* SiO2(101) (α-cristobalite, 4.9 single silanols/nm²), reaction O-Zr(NEtMe)3* + N2H4 → O-Zr(NEtMe)2(NHNH2)* + HNEtMe (co-reactant's ligand exchange; following O-H* + Zr(NEtMe)4 → O-Zr(NEtMe)3* + HNEtMe; the grafted Zr is bonded to one O and one OH of the surface), 1.63 nm² surface cell: RPBE//r2SCAN+rVV10 (remark: r2SCAN+rVV10 missed its lab check on barriers; a barrierless path may exist; a higher saddle may lie on the way; a lower path may exist) activation barrier (from the adsorbed state) 0.96 eV, transition-state energy (relative to the separated reactants) 0.66 eV